First-principles data

According to r2SCAN meta-GGA, BaF2 (Fm-3m) (fluorite-type structure, in shear on (001) along [100], other stresses relaxed) has a separation of the neighboring fluorine atoms pulled apart most when sheared to 0% strain of 3.097 Å, a separation of the neighboring fluorine atoms pulled apart most when sheared to 1.4% strain of 3.116 Å, a separation of the neighboring fluorine atoms pulled apart most when sheared to 3.5% strain of 3.145 Å, a separation of the neighboring fluorine atoms pulled apart most when sheared to 7% strain of 3.195 Å, a separation of the neighboring fluorine atoms pulled apart most when sheared to 10.5% strain of 3.246 Å and a separation of the neighboring fluorine atoms pulled apart most when sheared to 14% strain of 3.297 Å.